Compound	System	Method	Remark	Result
O vacancy near the amorphous SiO2/amorphous InGaZnO4 interface	a-SiO2 side of interface 2, d = 5.6 Å	TASK	one site in one model; the same calculation in HSE06 missed its lab check	+2/0 CTL referenced to the VBM of amorphous InGaZnO4 1.41 eV
silicon on the gallium site near the interface of a-Al2O3 on a-InGaZnO4	d = 0.3 Å from interface 2 into a-InGaZnO4, local coordination 5 × O	DFT-HSE06	one site in one model; involves a charge at which the stack's own anions bond to each other; not converged with the cell's size; an unsure charge correction; this method missed its lab check	+3/+1 CTL referenced to the VBM of amorphous InGaZnO4 1.17 eV; thermodynamic transition level (+3/+1), energy below the conduction band minimum of amorphous InGaZnO4 1.45 eV; +3/+1 CTL referenced to the VBM of amorphous Al2O3 1.04 eV; thermodynamic transition level (+3/+1), energy below the conduction band minimum of amorphous Al2O3 4.40 eV
a Ga vacancy with added H near the interface of amorphous HfO2 on amorphous InGaZnO4	1.0 Å into the amorphous InGaZnO4 from interface 1	DFT-HSE06	one site in one model; a metastable level; includes a wider rearrangement of the stack; an unsure charge correction; a broken-symmetry spin state; this method missed its lab check	+4/+3 CTL referenced to the VBM of amorphous InGaZnO4 1.35 eV